Formula; Theory; Remark; Nearest-neighbour distance to Ti at the saddle point for the most facile hop [Å]; Vertical distance above the clean surface's outermost atom at the saddle of the minimum-barrier hop [Å]; Magnitude of the adatom's Hirshfeld magnetic moment (spin only) at the easiest hop's transition state [Bohr magnetons]
individual platinum atom adsorbed on the (0001) surface of titanium under an equibiaxial compressive strain of 1.5%; PBEsol; the program warned about an electronic state; 2.41; 1.77; 0.01